{"compound": "orthorhombic antipolar ZrO2 (space group No. 61, Pbca) containing strontium on 3.12% of its cation sites and charge-balancing oxygen vacancies on 1.56% of its O sites", "system": "ε_xx = ε_yy = -1% referred to the polar phase's (001) plane, this phase's own lowest-energy orientation, one SQS realization, Zr31SrO63", "method": "r2SCAN+rVV10", "effective CN of Sr": 6.3, "d_mean(Sr), bond length [Å]": 2.448, "effective CN of Zr": 6.7, "d_mean(Zr), bond length [Å]": 2.140, "effective CN of O": 3.4, "d_mean(O), bond length [Å]": 2.140}
{"compound": "perovskite SrTiO3 with 3 Sr replaced by Ba in a supercell of 4 formula units", "system": "lowest arrangement found, (111) film at -2% biaxial strain, space group Pm", "method": "r2SCAN+rVV10", "remark": "not checked against measurements; for one orientation of the dopants", "effective coordination number (ECN) of strontium": 11.8, "greatest distance of any Sr atom from its ideal site [Å]": 0.10, "average bond length at the Ti sites [Å]": 1.952, "shortest Ti–X bond (X = any bonded atom) [Å]": 1.879, "effective coordination number (ECN) of titanium": 5.7, "greatest distance of any Ti atom from its ideal site [Å]": 0.13}